AlCTb3(110) surface [Pm-3m, no. 221] / r²SCAN+rVV10 / E_vac − EF 2.41 eV
Ge2LaMn2(104) surface [I4/mmm, no. 139] / r2SCAN meta-GGA / E_vac − EF 3.59 eV
InY3(10-12) surface [P6_3/mmc, no. 194] / r2SCAN meta-GGA / E_vac − EF 3.15 eV
B4Ta2Zr(015) surface [Immm, no. 71] / r2SCAN meta-GGA / E_vac − EF 4.47 eV
Cr3SiTa2(10-10) surface [P6_3/mmc, no. 194], spin polarization neglected / r2SCAN meta-GGA / E_vac − EF 4.51 eV
GaN4Ti8(100) surface [I4/m, no. 87] / r2SCAN meta-GGA / E_vac − EF 3.73 eV
Al2InPd5(130) surface [Cmmm, no. 65] / r2SCAN meta-GGA / E_vac − EF 4.29 eV
AgRuTe4 [P2/m], (100) surface / r2SCAN meta-GGA / E_vac − EF 5.08 eV
InN3Ti4(0001) surface [P6_3/mmc, no. 194] / r2SCAN meta-GGA / E_vac − EF 4.48 eV
Ge2Pd3(111) surface [Cmcm, no. 63] / RPBE / E_vac − EF 4.41 eV
Ge2TaTi2(201) surface [P4/mbm, no. 127] / r2SCAN meta-GGA / E_vac − EF 4.46 eV
CGeSc3(310) surface [Pm-3m, no. 221] / r2SCAN meta-GGA / E_vac − EF 3.08 eV
BaAl2Si2 [I4/mmm], (105) surface / r2SCAN meta-GGA / E_vac − EF 3.30 eV
B2 HfCo [Pm-3m], (211) surface / r2SCAN meta-GGA / E_vac − EF 3.79 eV
Sc2PbP [R-3m], (10-14) surface / r²SCAN+rVV10 / E_vac − EF 3.79 eV
L12 Cu3Pt(111) surface / r2SCAN meta-GGA / E_vac − EF 4.98 eV
WIr2 [Cmcm], (310) surface / r2SCAN meta-GGA / E_vac − EF 4.92 eV
IPtSb(001) surface [Pmmn, no. 59] / r²SCAN+rVV10 / E_vac − EF 5.32 eV
C3Hf2Mo2(001) surface [C2/m, no. 12] / r2SCAN meta-GGA / E_vac − EF 3.98 eV
Heusler Ni2ZrIn [Fm-3m], (211) surface, no spin / r2SCAN meta-GGA / E_vac − EF 3.87 eV
AuPSr(10-12) surface [P6_3/mmc, no. 194] / r2SCAN meta-GGA / E_vac − EF 3.07 eV
LiSnTe2(0001) surface [R-3m, no. 166] / r²SCAN+rVV10 / E_vac − EF 3.70 eV
NiAs-type PV(10-10) surface [P6_3/mmc, no. 194] / DFT (PBEsol) / E_vac − EF 4.81 eV
InRu4Zr3(01-15) surface [R-3m, no. 166] / r2SCAN meta-GGA / E_vac − EF 3.73 eV
Ni5P2Sr(001) surface [Immm, no. 71] / r2SCAN meta-GGA / E_vac − EF 2.49 eV
Sc5Ge3 [P63/mcm], (10-12) surface / r2SCAN meta-GGA / E_vac − EF 3.72 eV
TaMo4Si3 [I4/mcm], (112) surface / r2SCAN meta-GGA / E_vac − EF 4.07 eV
ordered Ta0.4Nb0.6(105) surface [I4/mmm, no. 139] / r2SCAN meta-GGA / E_vac − EF 4.67 eV
Hf4N3Zn(10-12) surface [P6_3/mmc, no. 194] / r2SCAN meta-GGA / E_vac − EF 3.22 eV
LaNiSb2(103) surface [P4/nmm, no. 129], spin polarization neglected / r²SCAN+rVV10 / E_vac − EF 3.98 eV
N3Pr2Si(021) surface [Cmce, no. 64] / r2SCAN meta-GGA / E_vac − EF 2.39 eV
CaZnBi2 [P4/nmm], (100) surface / r2SCAN meta-GGA / E_vac − EF 3.84 eV